Calculated properties

formula & symmetry & method & remark & mixing energy relative to MgCd$_2$ZnTe$_4$ and MgHg$_2$ZnTe$_4$ in the Pmm2 structure [meV per atom] \\
\hline
CdHgMgTe$_4$Zn & Pm, monoclinic & DFT-LDA & doubtful: it includes the strain energy of another functional's geometry & 0.348 \\